DFT results

formula  symmetry  system  experimental value  theory  remark  surface energy [J/m²]
Pd3MnMg2(10-10) surface  P-3m1, trigonal  7.6 Å film  -  DFT-r2SCAN  not the ground state  1.46
Ti3Zr3SiAs2(10-10) surface  P-62m, hexagonal  6.0 Å film  -  DFT-PBEsol  -  2.10
NaICl2(10-10) surface  P6_3/mmc, hexagonal  7.6 Å film  -  DFT-r2SCAN  -  0.09
ZnHg3Se4(100) surface  I-42m, tetragonal  12.0 Å film  -  GAM  doubtful: it includes the strain energy of another functional's geometry  0.35
AlNiGd(10-10) surface  P-62m, hexagonal  17.7 Å film  -  SevenNet-0 (machine-learned potential)  -  1.14
CuSn2  Fm-3m  (311) surface, 9.6 Å film  -  DFT-PBEsol  -  0.67
CuUPO(100) surface  P4/nmm, tetragonal  5.6 Å film  -  DFT-r2SCAN  doubtful: it includes the strain energy of another functional's geometry  1.33
InAu2Y(11-20) surface  P6_3/mmc, hexagonal  9.4 Å film  -  SOGGA  doubtful: it includes the strain energy of another functional's geometry  1.24
Rh3Y2Si(10-10) surface  P6_3/mmc, hexagonal  9.5 Å film  -  DFT-HSE06  doubtful: it includes the strain energy of another functional's geometry  1.69
Sn2Ge3C  Imm2  (100) surface, 3.9 Å film  -  DFT (LDA)  -  0.66
Ni2BaGe(10-10) surface  P6_3/mmc, hexagonal  7.1 Å film  -  DFT-r2SCAN  -  1.25
Ga2ZnAu2La(10-10) surface  P-3m1, trigonal  11.4 Å film  -  r2SCAN+SOC  -  1.19
Zr4AlC2Sb  P-6m2  (11-20) surface, 5.0 Å film  -  DFT-HSE06  doubtful: it includes the strain energy of another functional's geometry  1.98
Zn5AuPd4(110) surface  P4/mmm, tetragonal  6.1 Å film  -  r2SCAN+rVV10+SOC  doubtful: it includes the strain energy of another functional's geometry  1.64
VScB4(11-20) surface  P6/mmm, hexagonal  6.0 Å film  -  DFT-PBEsol  -  3.64
InAgPdHf(110) surface  F-43m, cubic  11.6 Å film  -  PET-OMAD-S (machine-learned potential)  -  1.32
cobalt(0001) surface  P6/mmm, hexagonal  3.2 Å film  Co (Fm-3m): mean surface energy = 2.282 J/m² (high temperature, near melting point)  DFT (LDA)  doubtful: it includes the strain energy of another functional's geometry  2.95
ZnLiKTe2(100) surface  C2/m, monoclinic  12.0 Å film  -  DFT (LDA)  doubtful: it includes the strain energy of another functional's geometry  0.41
Ge2C  I41/amd  (110) surface, 7.4 Å film  -  MACE-MPA-0 (machine-learned potential)  -  1.35
InGeTe2  R-3m  (11-20) surface, 8.5 Å film  -  DFT-r2SCAN  -  0.20
GaFe4Ti5(101) surface  P4/mmm, tetragonal  5.7 Å film  -  DFT-HSE06  doubtful: it includes the strain energy of another functional's geometry  2.86
NbPdGa  I4mm  (110) surface, 6.1 Å film  -  HISS  doubtful: it includes the strain energy of another functional's geometry  1.97
TaCs2Br6(0001) surface  P-3m1, trigonal  6.3 Å film  -  DFT-r2SCAN  -  0.05
K3F2Br  Immm  (100) surface, 4.3 Å film  -  SevenNet-0 (machine-learned potential)  -  0.23
Al4Ni5Zr(110) surface  P4/mmm, tetragonal  4.1 Å film  -  DFT-PBEsol  -  1.75
BiInCuCo(010) surface  Pmc2_1, orthorhombic  5.5 Å film  -  PBEsol+SOC  -  0.51
Y4SiGeS2  I-4m2  (100) surface, 5.6 Å film  -  r2SCAN+SOC  doubtful: it includes the strain energy of another functional's geometry  0.78
V2Ir3Al  P4/mmm  (110) surface, 3.9 Å film  -  SevenNet-0 (machine-learned potential)  -  1.74
BiAuSr(11-20) surface  P-6m2, hexagonal  9.5 Å film  -  DFT-r2SCAN  -  0.62
Cu2BSe3(100) surface  Cmc2_1, orthorhombic  11.0 Å film  -  DFT-PBEsol  -  0.38
Ni2CaSiAs(100) surface  I4mm, tetragonal  7.9 Å film  -  DFT-HSE06  doubtful: it includes the strain energy of another functional's geometry  1.22
In2Pd(010) surface  Fddd, orthorhombic  12.3 Å film  -  DFT-PBEsol  -  0.90